crystal  space group  system  theory  remark  result
LiCrAsBr  #156  on the lattice of LiCrAsI  PBE  -  mean distance to the nearest neighbour 2.671 Å; mean distance from the Br site to its 6 nearest neighbours 2.975 Å
Fe2CoPt  #47  on the lattice of Fe2CoCu  PBEsol  -  mean distance to the nearest neighbour 2.375 Å; mean distance from the Pt site to its 12 nearest neighbours 2.526 Å
ordered GaSe0.75S0.25  #156  -  PBE+D3(BJ)  -  mean distance to the nearest neighbour 2.445 Å; lattice constant a 3.739 Å; mean distance from the Ga site to its 4 nearest neighbours 2.452 Å
NaGaSSe  -  sheet, on the lattice of InGaSSe  PBE  -  mean distance to the nearest neighbour 2.596 Å; height between the outermost atoms 5.794 Å; mean distance from the Na site to its 4 nearest neighbours 2.790 Å
Sr2RuNbO6  #87  +2.25% biaxial strain in the (001) plane, other dimensions held  PBE  -  mean distance to the nearest neighbour 2.158 Å; shortest distance from Ru to its first shell of neighbours 2.031 Å; longest distance from Ru to its first shell of neighbours 2.073 Å
barium copper sulfur fluoride  #129  on the lattice of BaCuSeF  PBEsol  -  mean distance to the nearest neighbour 2.536 Å; mean distance from the S site to its 4 nearest neighbours 2.437 Å
ordered Sn0.5Si2.5N4  #6  on the lattice of GeSi5N8  r2SCAN  -  mean distance to the nearest neighbour 1.726 Å; mean distance from the Sn site to its 4 nearest neighbours 1.948 Å
MnCoSSe  -  sheet  PBEsol  -  mean distance to the nearest neighbour 2.183 Å; height between the outermost atoms 2.594 Å; lattice constant a 3.587 Å; lattice constant b 3.609 Å; mean distance from the Co site to its 8 nearest neighbours 2.382 Å
ordered Ga0.5Al0.5N  #160  +3% biaxial strain in the (11-20) plane, other dimensions held  PBEsol  -  mean distance to the nearest neighbour 1.943 Å; shortest distance from N to its first shell of neighbours 1.935 Å; longest distance from N to its first shell of neighbours 2.008 Å
MnP-type iron arsenide  -  +2.4% biaxial strain in the (010) plane, other dimensions held  PBE  -  mean distance to the nearest neighbour 2.373 Å; shortest distance from Fe to its first shell of neighbours 2.373 Å; longest distance from Fe to its first shell of neighbours 2.556 Å
InBiPBr  -  sheet, on the lattice of InBiPCl  PBEsol  -  mean distance to the nearest neighbour 2.796 Å; height between the outermost atoms 4.926 Å; mean distance from the Br site to its 3 nearest neighbours 2.877 Å
Sc4AlGaN6  C2/m  on the lattice of Sc4AlInN6  PBE  -  mean distance to the nearest neighbour 2.213 Å; mean distance from the Ga site to its 6 nearest neighbours 2.215 Å
HfIr3  #221  -  r2SCAN  doubtful  mean distance to the nearest neighbour 2.788 Å
TiSi3O8  #65  on the lattice of SnSi3O8  PBEsol  -  mean distance to the nearest neighbour 1.820 Å; mean distance from the Ti site to its 6 nearest neighbours 1.952 Å
HfWTi2C4  #12  +5.4% shear strain between [100] and [010]  PBE  -  mean distance to the nearest neighbour 2.143 Å; shortest distance from W to its first shell of neighbours 2.155 Å; longest distance from W to its first shell of neighbours 2.248 Å
AuAsSn2O6  #25  on the lattice of AuSbSn2O6  PBE  -  mean distance to the nearest neighbour 2.057 Å; mean distance from the As site to its 4 nearest neighbours 1.999 Å